Simulation summary

Within r2SCAN+rVV10, a top Al atom (originally bonded to 3 O) carrying 3 Cl and 1 NH3 (the surface has 3 H on its O atoms) on clean surface of amorphous Al₂O₃ (1.11 nm^2 surface supercell) (remark: a state may be metastable; one patch of a glass that a learned potential made) is found to have a q_Bader(Al) of 2.52 e, a net Bader charge of all ligands of -2.51 e, a displacement of the Al atom away from the surface of 1.70 Å, a shortest surface bond of the Al atom of 1.79 Å and a Nb(Al–surface), remaining of 1.
A top Al atom (originally bonded to 5 F) carrying 2 HCOO (the surface has 2 F fewer) on α-AlF₃(011̄2) at its fivefold-coordinated site (1.92 nm^2 surface supercell) was studied in r2SCAN+rVV10 (remark: a state may be metastable), where its q_Bader(Al) equals 2.65 e, its net Bader charge of all ligands equals -1.69 e, its displacement of the Al atom away from the surface equals 0.21 Å, its shortest surface bond of the Al atom equals 1.78 Å and its Nb(Al–surface), remaining equals 4.